First-principles data

- HfS2(P-3m1):Br_S 5.56%, 1.7×10²¹ cm⁻³, 3D bulk layered phase, charge-neutral ordered dopants, undoped r2SCAN+rVV10 cell, 3m dopant site: r2SCAN+rVV10 (remark: not checked against measurements) average distance from Br to its nearest neighbors 2.790 angstrom, Br displacement from the substitutional site 0.18 angstrom, average nearest-neighbor distance of the replaced atom in the undoped crystal 2.539 angstrom